Calculations on the reaction O-H* + Ru(EtCp)2 → O-Ru(EtCp)* + EtCpH (Ru(EtCp)2 = bis(ethylcyclopentadienyl)ruthenium) at a full inhibitor layer of butyl(dimethylamino)dimethylsilane (bound by SiMe2(nBu)(NMe2) + H* → SiC6H15* + C2H7N; 2.1 per nm²), less one molecule per cell, on OH-terminated amorphous SiO₂ (4.1 OH nm⁻²) (lateral cell area 1.45 nm², under 10 Pa of gas) with transition-state theory on rev-vdW-DF2//r2SCAN+rVV10 (remark: not checked against measurements; an unconfirmed saddle; one patch of a glass that a learned potential made; the separated products may be too high; the slab has a lower form; with estimated vibrations) yield a log10 of the net rate per site in s⁻¹, ignoring competing reactions (150 °C) of -19.8, a log10 of the net rate per site in s⁻¹, ignoring competing reactions (250 °C) of -15.8 and a log10 of the net rate per site in s⁻¹, ignoring competing reactions (350 °C) of -13.0.
Calculations on the gas-phase dissociative electron attachment e⁻ + GeH2Me2 → GeHMe2⁻ + H with CCSD(T)//ωB97X-D3(BJ) (remark: not checked against measurements) yield a thermochemical threshold energy at 0 K of 2.36 eV.
Calculations on an O atom (neighbours Zn at 1.90 Å (which has 4 O), In at 2.15 Å (5 O), In at 2.17 Å (6 O), In at 2.35 Å (6 O)) in amorphous In-Ga-Zn-O (In:Ga:Zn = 3:1:2) (melt-quench model no. 3, without defects, 1 eV smearing, energy calibration from the experimental ZnO peak position) with LAK with a full core hole on r2SCAN geometries (remark: not checked against measurements; a learned potential made the glass) yield a peak cross-section of the O K-edge absorption (1st of 2 peaks) of 1.35 Mb and a peak cross-section of the O K-edge absorption (2nd of 2 peaks) of 0.74 Mb.
With one-shot HSE06 on r2SCAN+rVV10 orbitals and geometries, we obtain for a free-standing (111) film of 2 cation layers cut from monoclinic (P21/c) Hf0.5Zr0.5O2 (Hf and Zr in alternate planes, with 4 H2O taken up on each face per 49 Å² cell) (remark: the same calculation in r2SCAN+rVV10 missed its lab check) a surface energy (mean of both faces, relative to the crystal and free H2O at 0 K) of -0.07 J/m2 and an energy change from the bare film (per H2O taken up, negative if favorable) of -1.025 eV.
Calculations on layered hexagonal (held flat) ZnO with In on 4.17% of the cation sites and compensating vacancies on 2.08% of the cation sites (stress-free, one quasi-random Zn45In2O48 cell) with r2SCAN+rVV10 yield a mean Bader charge of Zn of 1.31 e, a mean Bader charge of In of 1.89 e and a mean Bader charge of O of -1.31 e.
Calculations on the reaction GeH4(g) → GeH3* + H* (dissociative adsorption) at the two atoms of the upper terrace's last dimer (bare Si and bare Si) on stepped Si(001)-(2×1) with rebonded SB steps, H-terminated except at the reaction site (4.73 nm² simulation cell) with rev-vdW-DF2//r2SCAN+rVV10 (remark: r2SCAN+rVV10 missed its lab check on barriers) yield an activation barrier (from the adsorbed state) of 0.26 eV, a transition-state energy (relative to the separated reactants) of 0.05 eV, a reverse barrier of 2.25 eV and an overall barrier (largest rise from any state to a later one) of 0.26 eV.
Calculations on HfCl4 adsorbed on amorphous Si3N4 with 4.3 F and 4.3 NH per nm² (1.16 nm² cell, gas at 10 Pa) with transition-state theory on r2SCAN+rVV10 (remark: not checked against measurements; one patch of a glass that a learned potential made; the slab has a lower form) yield a log10 of the equilibrium fractional coverage by the intact molecule, ignoring reactions (250 °C) of -4.4.
With ωB97M-V//ωB97X-D3(BJ), we obtain for gaseous SiF3(O2CH) (name: trifluoro(formato)silane) a C 2p share of the extra electron's orbital in the relaxed anion of 53 %, a O 2p share of the extra electron's orbital in the relaxed anion of 29 %, a C 2s share of the extra electron's orbital in the relaxed anion of 6 % and a root-mean-square radius of the extra electron's orbital in the relaxed anion of 1.4 Å.
With harmonic transition-state theory on rev-vdW-DF2, we obtain for the reaction Al(iPr-amd)I2* → Al(iPr-amd)I* + I* on Al/Co-terminated CoAl(110) (iPr-amd: N,N'-diisopropylacetamidinate) (remark: this method missed its lab check on barriers; a bond is so stretched that an adsorbate may be little more than its pieces; the program warned about an electronic state) a log10 of the backward rate constant in s⁻¹ (300 °C, per site at unit coverages) of 7.6.
With optB88-vdW//rev-vdW-DF2, we obtain for loss of H from cyclo[C(CH(CH₃)₂)CH₂CH₂C(CH₃)CHCH]* to the surface, giving cyclo[C(CH(CH₃)₂)CHCH₂C(CH₃)CHCH]* + H*, on Ru(0001) (remark: the same calculation in rev-vdW-DF2 missed its lab check) an activation barrier from the adsorbed reactant of 0.40 eV and an energy of the transition state relative to the gas-phase reactant of -1.93 eV.
Calculations on an O atom (neighbours Zn at 1.92 Å (which has 4 O), Zn at 2.11 Å (5 O), In at 2.12 Å (6 O), In at 2.16 Å (6 O)) in low-density amorphous InGaZnO₄ (5.24 g/cm³) (no defects, quench #2) with r2SCAN ΔSCF (remark: not checked against measurements; a learned potential made the glass) yield a core-level O 1s binding-energy shift (relative to its element's mean in the defect-free film) of -0.43 eV.
Calculations on the aqueous cleavage of the Si-O bond of Si(OH)3-OB(OH)3⁻ (a cluster model of borosilicate glass) by F⁻ (3 further explicit waters, etchant at 1 mol/L, associative path) with ωB97M-V/C-PCM//B3LYP-D4 (remark: this method missed its lab check; the change with temperature is unreliable; continuum solvation is poor at so high a charge) yield a log10 of the Eyring rate per bond in s⁻¹ (80 °C, 1 mol/L of etchant) of 0.0.
With r2SCAN+rVV10 on rescaled rev-vdW-DF2 geometries, we obtain for Mo in place of one Al atom 4.9 Å below the Al/Sc-terminated Al3Sc(111) surface (remark: the same calculation in rev-vdW-DF2 missed its lab check on pure metals) a substitution energy (Mo taken from solid Mo, Al returned to solid Al) of 1.10 eV.
With HSE06, we obtain for Bi on the Ga site (BiGa) in zinc blende gallium(III) arsenide (remark: spin-orbit coupling matters here, and is left out) a transition level above valence band (+2/+1) of 0.37 eV, a transition level below conduction band (+2/+1) of 0.99 eV, a transition level above valence band (+1/0) of 0.81 eV and a transition level below conduction band (+1/0) of 0.55 eV.
Calculations on aluminum nitride (P6₃mc, hexagonal) (wurtzite-type, equal biaxial tensile strain parallel to (0001), out-of-plane lattice parameter optimized) with r²SCAN yield a mean in-plane true stress (at 7.5% biaxial strain) of 25.2 GPa, a mean in-plane true stress (at 7.8% biaxial strain) of 24.9 GPa and a mean in-plane true stress (at 8% biaxial strain) of 7.47 GPa.
Calculations on the gas-phase reaction V(O)Et3 → V(O)Et2 + Et with PBE0-D3(BJ) yield a bond dissociation enthalpy at 298 K of 186.3 kJ/mol and a reaction entropy at 298 K and 1 bar of 164 J/(mol K).